Simulation summary

HSE gives V_N^× (site 4 of 5) in monoclinic Ga3Al3N5P (space group Pm, No. 6) (24 atoms per supercell, pure elements as reference) (remark: doubtful: it includes the strain energy of another functional's geometry) a defect formation enthalpy ΔH_f of 3.48 eV.
PET-MAD-S 1.6 (machine-learned potential) gives N_C^× (site 2 of 2) in triclinic Ti8C3N5 (space group P-1, No. 2) (32 atoms per supercell, pure elements as reference) a defect formation enthalpy ΔH_f of -1.64 eV.
GGA-PBEsol predicts that N_i^× in tetragonal Sc2HfIr9 (space group P4/mmm, No. 123) (24 atoms per supercell, pure elements as reference) has a defect formation enthalpy ΔH_f of 0.67 eV.
SevenNet-0 (machine-learned potential) gives Hf_In^× in tetragonal HfPd2In (space group P4/mmm, No. 123) (32 atoms per supercell, pure elements as reference) a defect formation enthalpy ΔH_f of -0.06 eV.
r²SCAN gives a neutral Si vacancy (site 2 of 5) in GeSi8C3 (space group Pmm2) (48-atom cell, from the pure elements) a defect formation enthalpy ΔH_f of 1.02 eV.
r2SCAN+SOC gives V_Hf^× (next to 6 N) in trigonal Hf2Nb4CN5 (space group P3m1, No. 156) (48 atoms per supercell, pure elements as reference) (remark: doubtful: it includes the strain energy of another functional's geometry) a defect formation enthalpy ΔH_f of 2.32 eV.
HSE gives V_Ca^× in tetragonal Ca2Ag3AlSn4 (space group P-4m2, No. 115) (30 atoms per supercell, pure elements as reference) (remark: doubtful: it includes the strain energy of another functional's geometry) a defect formation enthalpy ΔH_f of 2.68 eV.
HSE predicts that V_Ge^× (site 1 of 6) in triclinic Ge8S3Se5 (space group P1, No. 1) (32 atoms per supercell, pure elements as reference) (remark: doubtful: it includes the strain energy of another functional's geometry) has a defect formation enthalpy ΔH_f of 1.67 eV.
vdW-DF-cx predicts that V_Te^× (site 1 of 5) in triclinic W3MoS3Te5 (space group P1, No. 1) (24 atoms per supercell, pure elements as reference) (remark: doubtful: it includes the strain energy of another functional's geometry) has a defect formation enthalpy ΔH_f of 2.61 eV.
GGA-PBEsol gives Cd_i^× in trigonal Cd7HgS6Te2 (space group P3m1, No. 156) (48 atoms per supercell, pure elements as reference) a defect formation enthalpy ΔH_f of 1.54 eV.
MACE-MPA-0 (machine-learned potential) gives a neutral Hf-on-Ti antisite in HfTiFe2Ir2Ga2 (space group P-4m2) (32-atom cell, from the pure elements) a defect formation enthalpy ΔH_f of 0.16 eV.
r2SCAN+rVV10 predicts that V_O^× (site 5 of 5) in triclinic ZnMnSiO5 (space group P-1, No. 2) (32 atoms per supercell, pure elements as reference) (remark: not the ground state) has a defect formation enthalpy ΔH_f of 3.10 eV.
DFT-LDA gives V_Al^× in hexagonal Zr5AlC2 (space group P-6m2, No. 187) (32 atoms per supercell, pure elements as reference) (remark: doubtful: it includes the strain energy of another functional's geometry) a defect formation enthalpy ΔH_f of 2.68 eV.
DFT-LDA gives V_O^× in rhombohedral YSiO (space group R-3m, No. 166) (24 atoms per supercell, pure elements as reference) (remark: doubtful: it includes the strain energy of another functional's geometry) a defect formation enthalpy ΔH_f of 6.95 eV.
r²SCAN predicts that V_Pt^× (site 1 of 5) in tetragonal Pt12AuSb3 (space group P4/mmm, No. 123) (32 atoms per supercell, pure elements as reference) has a defect formation enthalpy ΔH_f of 0.80 eV.
TM predicts that a neutral Ni vacancy (site 3 of 3) in FePt2Ni5 (space group Cmmm) (32-atom cell, from the pure elements) (remark: doubtful: it includes the strain energy of another functional's geometry) has a defect formation enthalpy ΔH_f of 1.42 eV.
GGA-PBEsol predicts that a neutral Sr vacancy (4-fold site) in Sr5Pb3F (space group Fmmm) (36-atom cell, from the pure elements) has a defect formation enthalpy ΔH_f of 2.27 eV.
HSE gives Ge_i^× in orthorhombic Sc3Ge4 (space group Cmcm, No. 63) (42-atom simulation cell, Ge-rich chemical potentials) (remark: doubtful: it includes the strain energy of another functional's geometry) a defect formation enthalpy ΔH_f of 1.99 eV.
HSE gives Ag_Y^× in tetragonal Y2AgGa9 (space group P4/mmm, No. 123) (24 atoms per supercell, pure elements as reference) (remark: doubtful: it includes the strain energy of another functional's geometry) a defect formation enthalpy ΔH_f of 2.76 eV.
r²SCAN gives V_Rh^× (site 2 of 2) in tetragonal TaRu2RhAl2 (space group P4mm, No. 99) (48 atoms per supercell, pure elements as reference) a defect formation enthalpy ΔH_f of 2.94 eV.
r2SCAN+rVV10 predicts that V_Sb^× in trigonal GaBPSb (space group P3m1, No. 156) (36 atoms per supercell, pure elements as reference) has a defect formation enthalpy ΔH_f of 4.18 eV.
MACE-MPA-0 (machine-learned potential) predicts that Hg_Cd^× (site 1 of 2) in orthorhombic Cd3HgSe4 (space group Pmc2_1, No. 26) (32 atoms per supercell, pure elements as reference) has a defect formation enthalpy ΔH_f of 0.86 eV.
DFT-LDA predicts that Ge_Se^× (site 2 of 7) in monoclinic SnGe7Se7Te (space group Pm, No. 6) (32 atoms per supercell, pure elements as reference) has a defect formation enthalpy ΔH_f of 1.88 eV.
GGA-PBEsol gives V_Si^× (site 3 of 4) in triclinic Sn2GeSi2 (space group P1, No. 1) (30 atoms per supercell, pure elements as reference) (remark: doubtful) a defect formation enthalpy ΔH_f of 1.98 eV.
GGA-PBEsol gives Zn_Br^× in a sheet of zinc bromide (ZnBr2) (36-atom simulation cell, Zn-rich chemical potentials) a defect formation enthalpy ΔH_f of 2.11 eV.
HSE gives Mg_In^× in triclinic Mg5Pd4In4 (space group P-1, No. 2) (26 atoms per supercell, pure elements as reference) (remark: doubtful: it includes the strain energy of another functional's geometry) a defect formation enthalpy ΔH_f of -0.26 eV.
MACE-MPA-0 (machine-learned potential) gives a neutral Cu-on-Sn antisite in Pd2CuSn (space group P4/mmm) (32-atom cell, from the pure elements) a defect formation enthalpy ΔH_f of 0.51 eV.
GGA-PBEsol gives N_i^× in orthorhombic CaFe2Al3 (space group Cmcm, No. 63) (24 atoms per supercell, pure elements as reference) a defect formation enthalpy ΔH_f of -1.50 eV.
HSE predicts that V_Si^× in cubic U4Re7Si6 (space group Im-3m, No. 229) (34 atoms per supercell, pure elements as reference) (remark: doubtful: it includes the strain energy of another functional's geometry) has a defect formation enthalpy ΔH_f of 4.37 eV.
r²SCAN predicts that a neutral Co vacancy in RuCo2PtAl4 (space group R-3m) (32-atom cell, from the pure elements) (remark: doubtful) has a defect formation enthalpy ΔH_f of 0.81 eV.
r2SCAN+SOC predicts that a neutral Pd interstitial in CaLaPd5As2 (space group P4/mmm) (36-atom cell, from the pure elements) (remark: doubtful: it includes the strain energy of another functional's geometry) has a defect formation enthalpy ΔH_f of 1.55 eV.
SG4 gives Cd_i^× in monoclinic CdHgZn6Te8 (space group Cm, No. 8) (32 atoms per supercell, pure elements as reference) (remark: doubtful: it includes the strain energy of another functional's geometry) a defect formation enthalpy ΔH_f of 0.57 eV.